Simulation summary

Si$_{22}$C$_{22}$O$_{33}$H$_{66}$ model of organosilicate glass (SiCOH) with a methyl-to-silicon ratio of 1, reaction Si-CH3 + HBr → Si-Br + CH4 of one molecule with one Si-CH3 bond, representative Si–C bond (1.84 Å), attacked Si bonded to O at 1.63, 1.63 and 1.63 Å and to C at 1.84 Å, leaving C with 3 H and 1 Si at 111°, 111° and 111° to the bond | transition-state theory on r2SCAN+rVV10 (remark: not checked against measurements; the glass is a bond-switching model; no tunnelling or back reaction) | common logarithm of the preexponential factor A in s⁻¹ (T = 25 °C, zero-point contribution included) 12.3 | log10(k/s⁻¹) at 400 °C, with the molecule already next to the bond -0.1 | log10 of the reaction rate per bond in s⁻¹ at 400 °C, in equilibrium with the gas at 1 bar -6.8 | common logarithm of the preexponential factor A in s⁻¹ (T = 400 °C, zero-point contribution included) 12.8 | log10(k/s⁻¹) at 900 °C, with the molecule already next to the bond 5.6 | log10 of the reaction rate per bond in s⁻¹ at 900 °C, in equilibrium with the gas at 1 bar -1.3
amorphous In-Zn-O with In:Zn = 1:2, In atom (bonded to 4 O; to 5 O without the defect; 2.84 Å from the defect) at an O vacancy (charge 0; the missing O was bonded to 1 In and 3 Zn; nearest metals Zn at 1.5 Å, Zn at 1.7 Å, Zn at 1.8 Å, In at 2.8 Å and In at 2.9 Å) | HSE06 on r2SCAN geometries (remark: such values missed their lab check, which had only other elements; a learned potential made the glass; the sign means little, as η is near 1) | C_Q (e²qQ/h) of ¹¹⁵In -93 MHz
gaseous CoCl2(NHMe2), name: dichloro(dimethylamine)cobalt | G0W0@ωB97X-D3(BJ)//ωB97X-D3(BJ) (remark: not checked against measurements) | binding energy of occupied level 25 counted down from the HOMO, degenerate levels counted once 18.4 eV | binding energy of occupied level 26 counted down from the HOMO, degenerate levels counted once 22.5 eV | binding energy of occupied level 27 counted down from the HOMO, degenerate levels counted once 23.7 eV | binding energy of occupied level 28 counted down from the HOMO, degenerate levels counted once 24.3 eV | binding energy of occupied level 29 counted down from the HOMO, degenerate levels counted once 30.0 eV
2×1-reconstructed Si(100) slab with both atoms of every dimer singly H-terminated, Cl atom (bonded to Ta; Cl-Ta 2.32 Å; one of 4 alike) of intact adsorbed TaCl5, surface coverage 0.85 nm⁻² | HSE06 ΔSCF on r2SCAN+rVV10 geometries (remark: not checked against measurements) | core-level Cl 2p3/2 binding-energy shift relative to Cl bonded to Ta in gaseous TaCl$_5$, a mean over 5 such atoms -2.15 eV
ZnInGaO4 (R3m), Ba on In's site, ordered model, charge -1, no free-carrier scattering, 1e20 defects/cm³, averaged over directions | r2SCAN + T-matrix and Boltzmann transport (remark: this method missed its lab check on dopants that give free carriers; the defect's scattering is probably a little low; the real, disordered material conducts heat much less well) | κ$_{lat}$(200 K) 31.2 W/(m K) | κ$_{lat}$(400 K) 14.4 W/(m K) | κ$_{lat}$(600 K) 9.37 W/(m K)
amorphous Ga-Zn-O with Ga:Zn = 2:1, Zn atom (bonded to 4 O; 3.52 Å from the defect) at an O vacancy (charge +2; the missing O was bonded to 2 Ga and 1 Zn; nearest metals Zn at 2.2 Å, Ga at 2.7 Å, Ga at 3.3 Å, Ga at 3.5 Å and Zn at 3.5 Å) | r2SCAN (remark: such values missed their lab check; a learned potential made the glass) | ⁶⁷Zn quadrupole coupling constant (C_Q) -10.6 MHz | EFG tensor asymmetry 0.75
one H atom on free-standing monolayer 1H-MoS$_2$ with two S vacancies, one in each face and as close as they can be | transition-state theory on HSE06-D3(BJ) on r2SCAN+rVV10 geometries (remark: not checked against measurements; only between two bound sites, not for getting free; leaving the opening costs more; rough, by a factor of ten or more; no tunnelling) | log₁₀(k/s⁻¹) for through-sheet barrier crossing from the landing site at 25 °C 6.4 | log₁₀(k/s⁻¹) for through-sheet barrier crossing from the landing site at 400 °C 10.2
aluminium (Al) (Fm-3m), random substitution of aluminum by tin, concentration of 5.8 per 100 host sites | r2SCAN on PBEsol geometries | N(E$_F$) 0.39 states/(eV atom)
perovskite BaTiO3 with 1 W for Ti and 1 Ba vacancy in 8 formula units, lowest arrangement found, stress-free, space group R3m, pseudocubic axes a ≤ b ≤ c | PBEsol (remark: not checked against measurements; the cell is polar, so this may be a frozen ferroelectric's response; includes local shifts around the defects) | ionic polarization P$_{ion}$ (nominal charges) 19.4 μC/cm2
hafnium zirconate (HfZrO$_4$) (Pc), strontium replacing hafnium next to fluorine replacing oxygen (Sr$_{\mathrm{Hf}}$–F$_{\mathrm{O}}$), polar orthorhombic phase, Hf and Zr in alternate (001) planes, charge 0, spin 1/2, on the O site with 2 Hf and 1 Zr at a mean 2.11 Å, about C1 symmetry, nucleus: Zr with 7 O at 2.06 to 2.21 Å, 3.18 Å from the atom with the most spin | HSE06 (remark: this charge is never the stable one; the defect's images may have set the spin's place; the isotropic part is numerically unsure by about 3 MHz; the isotropic part lacks core polarization) | ⁹¹Zr principal hyperfine coupling constant of smallest magnitude 5.57 MHz | A(⁹¹Zr) principal value (middle in magnitude) 6.26 MHz | largest-magnitude principal value of the ⁹¹Zr hyperfine tensor 6.98 MHz
(010) surface of α-MoO$_3$ with 5.4 HF per nm² adsorbed on the clean surface, reaction HF(g) → HF(surface, split or whole), 1.29 nm² surface cell | rev-vdW-DF2//r2SCAN+rVV10 (remark: not checked against measurements; a rebuilt layer, which a real surface needn't reach; the slab may be too thin) | cumulative average reaction energy up to this coverage, starting from zero -0.49 eV | average ΔE of reaction over the coverage range from 3.1 per nm² to the present coverage -0.66 eV
beta-trisilicon tetranitride (P6$_3$/m), titanium replacing silicon next to a silicon-on-nitrogen antisite (Ti$_{\mathrm{Si}}$–Si$_{\mathrm{N}}$), charge 0, spin 1/2, on the N site with 3 Si at a mean 1.73 Å, about Cs symmetry, nucleus: Ti with 4 N at 2.15 to 2.52 Å and 1 Si at 2.32 Å, part of the defect and with the most spin | DD-PBE0 on HSE06 geometries (remark: transition-metal guests' couplings missed their lab check; the orbital term is left out, and may be large) | axial component of the ⁴⁷Ti hyperfine tensor, (A∥ − a$_{iso}$)/2 12.4 MHz